DFT results

* intermetallic HoFeCo(013) surface in Imma, No. 74: DFT (r2SCAN) work function 3.39 eV
* BeB₂C₂ in Pmmn, No. 59, temperature: 300, grain: 20, mass of: Be, mass: 40.0: Boltzmann equation in r²SCAN, with Be's mass set to 40 mean lattice thermal conductivity at 300 K by the Boltzmann equation in r2SCAN, with one element's mass changed 52.36 W/(m K), lattice thermal conductivity in its best direction at 300 K by the Boltzmann equation in r2SCAN, with one element's mass changed 64.46 W/(m K), lattice thermal conductivity in its worst direction at 300 K by the Boltzmann equation in r2SCAN, with one element's mass changed 32.13 W/(m K), ratio of the best direction's lattice thermal conductivity to the worst's at 300 K by the Boltzmann equation in r2SCAN, with one element's mass changed 2.01, mean lattice thermal conductivity with one isotope of each element at 300 K by the Boltzmann equation in r2SCAN, with one element's mass changed 57.58 W/(m K), mean width of the phonons, as a share of their frequency, at 300 K by the Boltzmann equation in r2SCAN, with one element's mass changed 0.83 %